DFT results

Formula & Symmetry & Case & Functional & Remark & Surface formation energy [J m⁻²] \\
\hline
monoclinic Si2CGe (0 1 0) surface & Cm, #8 & 8.6 Å slab & PBEsol & doubtful: it includes the strain energy of another functional's geometry & 1.10 \\
trigonal ordered In0.5Al0.5As0.5Sb0.5 (11-20) surface & P3m1, #156 & 6.5 Å slab & PBEsol & - & 0.55 \\
β-GaAlO3 (1 0 0) surface & - & 11.8 Å slab & PBEsol & - & 0.56 \\
monoclinic ZrTi5N6 (1 0 0) surface & C2/m, #12 & 12.8 Å slab & r2SCAN+rVV10 & - & 2.05 \\
rhombohedral CoAlO3 (10-11) surface & R-3, #148 & 7.9 Å slab & PET-OMAD-S (machine-learned potential) & - & 2.60 \\
tetragonal BaSrTiO4 (1 0 0) surface & I4mm, #107 & 3.9 Å slab & SevenNet-l3i5 (machine-learned potential) & - & 0.65 \\
wurtzite GaN (10-10) surface & P63mc, #186 & 8.4 Å slab & PBE & - & 1.53 \\
rhombohedral KO3Br (11-20) surface & R3m, #160 & 14.8 Å slab & r2SCAN+D3(BJ)-ATM & - & 0.27 \\